Cu₂MgSiSe₂S₂ (C2) by r²SCAN (remark: without LO-TO splitting) -> highest zone-center phonon frequency 484 cm⁻¹